Within rev-vdW-DF2, Hacac adsorbed on Ni/Si-terminated NiSi(010) (axes b < a < c) (Hacac: acetylacetone (enol)) is found to have a d_min(O–Si), adsorbate O to surface Si of 1.74 Å, a d_min(C–Ni), adsorbate C to surface Ni of 2.23 Å, a d_min(C–Si), adsorbate C to surface Si of 2.00 Å, a maximum C-C bond length within the adsorbate of 1.52 Å and a longest C-O bond length in the adsorbate of 1.52 Å. Within rev-vdW-DF2, single O atom on CoSi(100) (Co/Si termination) with 3.4 preadsorbed CO per nm² (slab area 1.17 × 10⁻¹⁴ cm² per cell) is found to have a d_min(O–Si), adsorbate O to surface Si of 1.64 Å and a d_min(O–Co), adsorbate O to surface Co of 1.88 Å.